| formula | symmetry | case | functional | ²⁷Al C_Q [MHz] | Voronoi spin population of the atom [electrons] |
|---|---|---|---|---|---|
| wurtzite AlN | P63mc | B on Al's site, charge +1, spin 1/2, about Cs symmetry, nucleus: Al with 4 N at 1.87 to 1.90 Å, 1.9 Å from the atom with the most spin | r2SCAN on HSE06 geometries | 5.10 | 0.000 |
| corundum (Al2O3) | - | phosphorus atom occupying an aluminum lattice site, charge -1, spin 1/2, about C3 symmetry, nucleus: Al with 6 O at 1.85 to 1.99 Å, 4.62 Å from the atom with the most spin, mean of 3 alike | PBEsol on HSE06 geometries | 2.34 | 0.001 |